Calculated properties

1. AgAuW10 [No. 12]: HSE06 hybrid DFT calculated band gap 0.00 eV
2. As2Ge2ScZr [No. 99]: HSE12s volume 18.9 Å³/atom
3. MgO4S2V2 [No. 12]: r2SCAN meta-GGA mean distance from O to its nearest neighbour 1.765 Å, mean distance from S to its nearest neighbour 2.072 Å
4. BaBeSiO4 [Cm]: MACE-MPA-0 (machine-learned potential) volume 14.1 Å³/atom
5. O8SiSn6 [No. 216]: HISS (remark: doubtful) hole mass (harmonic mean over directions) 1.272 m_e
6. MnNiRhTa [No. 119]: optB88-vdW magnetic moment 0.00 μB/atom
7. BaGeSnZn2 [No. 44]: r2SCAN meta-GGA formation energy -0.36 eV/atom
8. Au2Cu2SnBi [I4mm]: DFT-LDA density of states within about 0.2 eV of the Fermi level 0.321 states/eV per atom